Computed values

According to r²SCAN with HSE06 band edges, N on O's site in KNb3O8 (Cmcm) (site 4c at 0 0.28 0.25) has a (+1/0) charge transition level above the VBM of 1.09 eV, a donor ionization energy (+1/0) of 3.03 eV, an acceptor ionization energy (0/-1) of 1.55 eV and a (0/-1) charge transition level below the CBM of 2.57 eV.
According to r²SCAN+rVV10 with HSE06 band edges, the point defect V_Se in Hg3Se2Cl2 (I213) (in the growth that favours it most) (remark: further charges may be stable) has a formation energy at the VBM for charge state +2 of -1.98 eV, a formation energy at the VBM for charge state 0 of 1.05 eV, a formation energy at the VBM for charge state -1 of 3.64 eV and a formation energy at the VBM for charge state -2 of 6.06 eV.
At the r2SCAN meta-GGA level, Sr at infinite dilution in CeZn3 (Pnma) (remark: it replaces Ce; with a chemical potential of -0.45 eV for the replaced atom) shows a solution energy E_sol (elemental solute reference) of 0.16 eV.
At the r²SCAN+rVV10 level, a C14H16N2O8Zn(010) slab (P-1) (terminated by O over 2 H, half a plane of H, O and CH, from the bulk band edges) shows a conduction band minimum below the vacuum level of 4.53 eV.
At the r2SCAN meta-GGA level, an Y4Hf3O12(01-1) slab (P-1) (terminated by O over O, O, O and O, from the bulk band edges) shows a conduction band minimum below the vacuum level of 1.47 eV.
At the r2SCAN meta-GGA level, Li migration by the vacancy mechanism in ZnSe (F-43m) (zinc-blende, on Zn's site, paired with a vacancy of Zn, charge -3) (remark: The guest and the vacancy have formal charges of one sign, so they may repel, and be kept together only by the definition) shows a 3D migration energy barrier Em of 1.19 eV and a peak energy of the highest guest-atom jump of 0.49 eV.
At the HSE06 hybrid DFT level, a HgCd3Te4(100) slab (P-4m2) (terminated by Cd2Te2 over HgCdTe2, from the bulk band edges) shows a conduction band minimum below the vacuum level of 4.46 eV.
According to r²SCAN+rVV10 with HSE06 band edges, the point defect V_O in Sr3SiO (Pnma) (in the growth that favours it most) (remark: further charges may be stable) has an E_form (EF at midgap) of 0.80 eV.
At the r²SCAN+rVV10 with HSE06 band edges level, Sb on Ge's site in δ-GeS2 (I41/acd) shows a number of singly occupied orbitals in the +1 charge state of 0.00, a number of singly occupied orbitals in the 0 charge state of 1 and a number of singly occupied orbitals in the -1 charge state of 0.00.
According to r2SCAN meta-GGA, a stannite CuZn2InS4(101) slab (terminated by half a plane of Cu over S, from the bulk band edges) has an E_vac − E_VBM of 5.57 eV.
According to r2SCAN meta-GGA, a random alloy of GdGa0.375Sc0.625O3 (Pnma) has a mixing enthalpy of 6.8 meV per atom, a regular solution parameter Ω of 0.145 eV per shared site, a net spin magnetic moment per atom of 0.00 μ_B/atom, a ρ of 7.16 g/cm3 and a relative excess volume V^E/V_Vegard of 0.1 %.
At the r2SCAN meta-GGA level, the (001) surface of TmRuB2 (Pnma) (ending in Ru over Tm) shows a direction-averaged surface stress (tensile positive) of 1.7 N/m.
At the r²SCAN with HSE06 band edges level, iron at the dysprosium position in Dy3AgGeS7 (P6_3, hexagonal) shows an unpaired electron count excluding 4f shells at charge +2 of 3, an unpaired electron count excluding 4f shells at charge +1 of 4, an unpaired electron count excluding 4f shells at charge 0 of 5, an unpaired electron count excluding 4f shells at charge -1 of 4 and an unpaired electron count excluding 4f shells at charge -2 of 3.
According to HSE06 hybrid DFT, a S_C-V_C pair in cubic diamond (C) (remark: at or just beyond a band edge in HSE06) has a (+1/0) charge transition level above the VBM of 0.00 eV and a donor ionization energy (+1/0) of 5.30 eV.
According to r2SCAN meta-GGA, a neutral O vacancy in tetragonal WO3 (P4/ncc) (site 4c at 0.25 0.25 0.5, O-rich) has an unrelaxed E_form of 5.71 eV and a change in total magnetization of 0.0 Bohr magnetons.
According to r2SCAN meta-GGA, a CdSbS2Br(001) slab (C2/m) (terminated by Br over Cd, from the bulk band edges) has a conduction band minimum below the vacuum level of 5.10 eV.